Compound	Symmetry	Method	Result	measured
VWIrPt	Pmmm	vdW-DF-cx	average volume per atom 14.4 Å3/atom	-
ilmenite-type ZnTiO3	R-3	QSGW	calculated direct band gap 6.058 eV	band gap 3.1 eV